Simulation summary

At the r2SCAN molecular dynamics level, the recoil ejection of F from the surface of rearranged form of fluorinated rutile TiO2(110), with terminal F and bridging F (kick along the outward normal to the F atom, which has 1 F-Ti bond to the surface and is outermost, 1.15 nm² cell at 0 K, one trajectory after a recoil of 6.419 eV) shows a max. F restoring force of 4.15 eV/Å, a fluorine height increase Δh at peak force of 0.45 Å, an ejection angle from the surface normal as the F clears the surface of 9 degrees, a lateral kinetic energy of the F atom as it clears the surface of 0.02 eV, a substrate kinetic energy as the fluorine atom escapes from the surface of 0.49 eV and a maximum slab-atom displacement d_max as the F clears the surface of 0.34 Å.

According to r2SCAN on HSE06 geometries, a defect pair of a scandium-for-hafnium substitution and a silicon-for-hafnium substitution in HZO (HfZrO₄) in Pc (polar orthorhombic phase, Hf and Zr in alternate (001) planes, charge 0, spin 1/2, about C1 symmetry, nucleus: Sc with 7 O at 2.04 to 2.80 Å, part of the defect, 2.8 Å from the atom with the most spin) (remark: not checked against measurements; a lower, rearranged state exists) has a C_Q(⁴⁵Sc) of -20.6 MHz.